DFT results

Formula & Symmetry & System & Functional & Remark & Result & experimental value \\
\hline
BeCdHg4Zn2Te8 & Cm & at 1 GPa & hybrid DFT (HSE06) & - & calculated energy band gap 0.84 eV & - \\
Ta3B2 & P4/mbm & -1.5% biaxial strain in the (110) plane & DFT (r2SCAN) & - & mean atomic volume 12.4 Å³/atom & - \\
K2ScRuO6 & Fm-3m & - & DFT (PBEsol) & - & electronic DOS in a window of about ±0.2 eV centered on the Fermi energy 0.355 states/eV per atom; GH 85.36 GPa; Young's modulus (Voigt–Reuss–Hill average) 213.8 GPa; C11 298.9 GPa; C12 66.18 GPa; C44 69.26 GPa & - \\
NiAs-type CrS & P6₃/mmc & in the TiS lattice & r2SCAN+SOC & - & electronic DOS in a window of about ±0.2 eV centered on the Fermi energy 0.533 states/eV per atom; largest on-site spin moment 3.498 μB; maximum absolute site-resolved orbital moment m_orb 0.013 μB & unstrained CrS (monoclinic, C2/c): ordered moment = 3.4 μB (for Cr, neutron diffraction) \\
TiCo & Pm3̄m & -2% (110) biaxial strain & MEAM (force field) & - & mean atomic volume 12.1 Å³/atom & - \\
cubic antiperovskite Ba₃SnO & - & +2.4% (110) biaxial strain & rSCAN & - & calculated energy band gap 0.00 eV & - \\
MnPt₃ & P4/mmm & +1.6% (001) biaxial strain & DFT (PBEsol) & - & strain perpendicular to the (001) plane -1.755 % & - \\
TeO₂ & Ima2 & - & r2SCAN+D3(BJ) & doubtful & CBM effective mass 0.52 m_0 & - \\
Pd₅Cu & Cmmm & +1.5% (001) biaxial strain & PET-OMAD-S (machine-learned potential) & - & E(ε) − E(0) 2.090 meV atom⁻¹; average in-plane stress (tensile positive) 1.550 GPa & - \\
Nb₄TaC₅ & I4/m & - & DFT (LDA) & - & electronic DOS in a window of about ±0.2 eV centered on the Fermi energy 0.366 states/eV per atom & - \\
Bi2Te3-type In₂Te₃ & - & 1 GPa & TM & - & electronic DOS in a window of about ±0.2 eV centered on the Fermi energy 0.245 states/eV per atom & - \\
C₇H₇NO₂Se₄ & P2₁/c & - & HSE06+D3 & - & mean atomic volume 13.0 Å³/atom & - \\
PbGeAs2 & I-42d & - & M06-2X & - & calculated energy band gap 2.37 eV & - \\
Fe₄IrNiGe₂ & P4̄m2 & - & rVV10 & - & net spin moment 1.15 Bohr magnetons per atom & - \\
CdTeMoO₆ & P4̄2₁m & +2% uniaxial deformation along [110] & r2SCAN+rVV10 & - & cell length a 5.296 Å; length of lattice vector c 8.953 Å; mass density 5.715 g cm⁻³; average nearest-neighbor distance 1.862 Å; shortest Mo–X distance (X in the first shell) 1.713 Å; d_max from Mo to its first coordination shell 1.876 Å & unstrained CdTeMoO6 (tetragonal, P-421m): a = 5.284 Å, density = 5.59 g/cm³ (directly measured density) \\
CdTiN₂ & I4̄2d & - & hybrid DFT (HSE06) & - & CBM effective mass 0.63 m_0 & - \\
CuAu₂AgIn₂ & R3m & - & DFT (PBEsol) & - & mean atomic volume 20.6 Å³/atom & - \\
Sc2CI2 & R-3m & started as C2/m & SevenNet-l3i5+D3(BJ) (machine-learned potential) & without LO-TO splitting & highest-frequency Γ mode without LO–TO splitting 466 cm^-1 & - \\
C₈H₆O₄ & P1̄ & 2 GPa & HSE06+D3(BJ) & - & calculated energy band gap 3.57 eV & - \\
Zr₃In₂ & R3̄m & - & DFT (r2SCAN) & - & mean atomic volume 22.5 Å³/atom & - \\
V₃MnGa₂C₂ & P3̄m1 & ordered, space group P3̄m1, 0% unlike pairs & optPBE-vdW & - & net spin moment 0.28 Bohr magnetons per atom & - \\
Co₂Cu & P2/m & - & EAM (force field) & without LO-TO splitting & highest-frequency Γ mode without LO–TO splitting 307 cm^-1 & - \\
HfMoSi₂C₄ & P3m1 & - & mBEEF & - & electronic DOS in a window of about ±0.2 eV centered on the Fermi energy 0.227 states/eV per atom & - \\
As₂SSe₂ & C2/m & 0.5 GPa & vdW-DF-cx & - & CBM effective mass 0.12 m_0 & - \\